With ωB97M-V/SMD//B3LYP-D4 with no outer waters, we obtain for [CoF2(OH)(H2O)3](aq) (S = 0 state in an octahedral environment) (remark: a closed shell was kept, though an open one is lower) a Co charge in Knizia's intrinsic atomic orbital scheme of 1.53 e, a ⟨q_IAO⟩ of the F ligands of -0.73 e, a mean IAO partial charge on the H₂O ligands of 0.17 e, an IAO charge on the hydroxide ligand of -0.58 e and an IAO charge on the most positive H of 0.440 e.
With rev-vdW-DF2, we obtain for the TaN(10-11) surface reaction CH3NH* → CH2NH* + H* (ε phase, N-terminated slab) (remark: this method missed its lab check) an intrinsic activation energy of the surface step, from the adsorbed reactant of 0.95 eV.
With r²SCAN+rVV10, we obtain for Sb-doped antipolar orthorhombic Pbca Hf0.5Zr0.5O2 with 18.8% Sb on the cation sites and 4.69% charge-compensating O vacancies on the O sites (relaxed lattice parameters and positions (zero stress), one Hf13Zr13Sb6O61 SQS, no configurational averaging) (remark: the antipolar phase is strongly distorted) an effective coordination number around Sb of 4.5, a mean bond length of antimony atoms of 2.130 Å, an effective coordination number around Hf of 6.6, a mean bond length of hafnium atoms of 2.132 Å, an effective coordination number around Zr of 6.5 and a mean bond length of zirconium atoms of 2.144 Å.
Calculations on a surface Zr atom (bonded to 6 O; 2.1 Å below the surface's top heavy atom; one of 3 alike) of hydroxyl-covered m-ZrO2(-111) with terminal OH at 2.3/nm², bridging OH at 2.3/nm² and H2O at 2.3/nm² with r²SCAN+rVV10 yield a shortest Zr–O bond length of 2.00 Å and a length of the longest zirconium–oxygen bond of 2.19 Å.
Calculations on Cd-doped m-Hf0.5Zr0.5O2 (P21/c), 9.38 cat% Cd, with 4.69% compensating O vacancies (relaxed lattice parameters and positions (zero stress), one Zr15Hf14Cd3O61 SQS, no configurational averaging) with r²SCAN (remark: not checked against measurements) yield a minimum pseudocubic lattice parameter of 5.165 Å, a middle pseudocubic lattice parameter of 5.180 Å and a longest pseudocubic lattice parameter of 5.322 Å.
Calculations on the complex formed by H at an interstitial site and N at the O position (H_i–N_O) in alpha-Al2O3 [R-3c] (charge -1, spin 1/2, about C1 symmetry, nucleus: N with 4 Al at 1.82 to 1.89 Å, part of the defect, 3.55 Å from the atom with the most spin) with HSE (remark: this charge is never the stable one) yield a principal component of A(¹⁴N) with the smallest absolute value of 0.06 MHz, a ¹⁴N HFC principal value Aii (second largest in magnitude) of -0.20 MHz, a largest-magnitude principal value of the ¹⁴N hyperfine tensor of -0.22 MHz and a core polarisation term of the ¹⁴N isotropic HFCC of 0.03 MHz.
With GGA-PBEsol, we obtain for wurtzite Al0.67Sc0.33N with Mg on 8.33% of the cation sites and O on 8.33% of the anion sites (stress-free, one quasi-random Al28Sc16Mg4N44O4 cell, uniform polarization reversal through the layered hexagonal structure) (remark: not checked against measurements) a polarization switching barrier of 50.9 meV per formula unit and an energy difference between the reversed and initial states at fixed dopant positions of 15.2 meV per formula unit.
Calculations on the aqueous cleavage of the Si-N bond of Si(NH2)3-NHSiF3 (a cluster model of silicon nitride) by HF with H3O⁺ (3 further explicit waters, etchant at 1 mol/L, its parts already together, associative path) with ωB97M-V/SMD//B3LYP-D4 (remark: this method missed its lab check) yield a complexation free energy at 25 °C (reactant complex minus separated reactants) of -20.8 kJ/mol, a Gibbs free energy of the first transition state (Si-O bond formation and H transfer) relative to the separated reactants at 25 °C of -4.7 kJ/mol, a Gibbs energy change from the separated reactants to the first intermediate (adduct) at 25 °C of -34.0 kJ/mol, a Gibbs energy ΔG of the 2nd intermediate (addition complex) relative to the infinitely separated reactants at 25 °C of -82.0 kJ/mol, a ΔG‡ for H transfer via TS3 measured from the separated reactants at 25 °C of -72.6 kJ/mol and a ΔG(separated reactants → adduct IM3) at 25 °C of -77.3 kJ/mol.
Calculations on a Ga atom (bonded to 4 O; 3.96 Å from the defect) at an O vacancy (charge +2; the missing O was bonded to 2 In, 1 Ga and 1 Zn; nearest metals Zn at 2.2 Å, In at 2.5 Å, In at 2.6 Å, Ga at 3.0 Å and Ga at 3.3 Å) in low-density non-crystalline InGaZnO4 (mass density 5.53 g/cm³) with r²SCAN (remark: not checked against measurements; a learned potential made the glass; includes a lasting rearrangement of the glass; without the cell's charged background, about 0.2 eV higher per unit of positive charge; with the core hole its sign may differ) yield an initial-state chemical shift of the Ga 1s binding energy from its mean in the defect-free film of 0.24 eV and an initial-state gallium 1s core-electron binding energy minus that of the same atom without the defect of 0.03 eV.
With collision theory for hard spheres 5 Å across, we obtain for the gas-phase reaction Ru(chd)(CO)2 + SiH(OSiH3)3 → RuH(Si(OSiH3)3)(chd)(CO)2 (second reactant: a molecular model of a hydride; surface modeled: silica; chd: 1,3-cyclohexadiene) (remark: not checked against measurements; no saddle was found, and the real rate may be far lower) a log10 k∞ at 100 °C (upper limit, k∞ in cm³ molecule⁻¹ s⁻¹) of -9.7, a log10 k∞ at 200 °C (upper limit, k∞ in cm³ molecule⁻¹ s⁻¹) of -9.6, a log10 k∞ at 300 °C (upper limit, k∞ in cm³ molecule⁻¹ s⁻¹) of -9.6 and a log10 k∞ at 400 °C (upper limit, k∞ in cm³ molecule⁻¹ s⁻¹) of -9.5.
Calculations on SiHCl2/RhSi(011) (MnP-type, Si-terminated, axes b < a < c) with rev-vdW-DF2 (remark: some starts fell apart, so it may be short-lived) yield a sum of net atomic Bader charges over the adsorbate of 0.07 e, a ΔΦ upon adsorption (1 adsorbate per 1.58 nm²) of 0.01 eV and an upper end of the adsorbate's harmonic vibrational spectrum of 1575 cm-1.
With r²SCAN+rVV10, we obtain for the reaction O-H* + SiMe2Cl2 → O-SiMe2Cl* + HCl (SiMe2Cl2 = dichlorodimethylsilane) on methyl-terminated amorphous SiO2 with residual OH (2.8 Si-CH3 and 1.4 OH per nm²), a model of SiOCH (1.45 nm² supercell) (remark: one patch of a glass that a learned potential made; the slab may have a lower form) a r(Si–O) for the bond formed, product structure of 1.63 Å.